Computed values

Calculations on tetragonal Au2In3Sn (space group P-4m2, No. 115) with r²SCAN yield a net spin moment of 0.00 μB per atom.
With a fit to the RPA's screening (on r²SCAN's bands), we obtain for tetragonal BaLa2ZnO5 (space group I4/mcm, No. 140) a screening parameter μ of 1.41 Å⁻¹.